Simulation summary

## CdHgTe2, slab model of the (11-20) surface, ~9 Å slab cut parallel to {110} of the cubic parent structure, with Se occupying the outermost Te sites
BLYP results
ionization energy: 5.06 eV

## AgBiS2(11-20) slab in R-3m, 8.0 Å slab
PBE results
ionization energy: 4.65 eV

## In4AlP2As3(11-20) slab in R3m, 8.5 Å slab
r2SCAN results
ionization energy: 5.37 eV

## Sn2SSe in P21/m, sheet, 1 layer
rev-vdW-DF2 results
ionization energy: 4.56 eV